{"formula": "Sr2OIBr", "sg": "No. 46", "xc": "PBEsol", "K_0 [GPa]": 28}
{"formula": "TmLa2O4I", "sg": "No. 123", "xc": "SevenNet-l3i5 (machine-learned potential)", "K_0 [GPa]": 67}
{"formula": "LuTaS4", "sg": "No. 13", "xc": "HSE03", "K_0 [GPa]": 80}
{"formula": "Sr2YBiO6", "sg": "No. 12", "xc": "PBEsol", "K_0 [GPa]": 127}
{"formula": "BaTlO6I", "sg": "No. 149", "xc": "HSE06", "K_0 [GPa]": 80}
{"formula": "Be2CdZn2Se5", "sg": "No. 160", "xc": "SevenNet-l3i5 (machine-learned potential)", "K_0 [GPa]": 57}
{"formula": "Ga2Al2TeSe5", "sg": "No. 1", "xc": "PET-MAD-S 1.6+D3(BJ) (machine-learned potential)", "K_0 [GPa]": 34}
{"formula": "BaCuInSi2", "sg": "I-4m2", "xc": "PBEsol", "K_0 [GPa]": 70}
{"formula": "AgGa7", "sg": "No. 225", "xc": "PBEsol", "K_0 [GPa]": 65}
{"formula": "LaEuPd6Au4", "sg": "Immm", "xc": "MACE-MPA-0 (machine-learned potential)", "K_0 [GPa]": 110}
{"formula": "Z phase (TaCrN)", "xc": "PET-OMat-S (machine-learned potential)", "K_0 [GPa]": 303}
{"formula": "SrPbSe2", "sg": "P4/mmm", "xc": "PET-OMat-S (machine-learned potential)", "K_0 [GPa]": 42}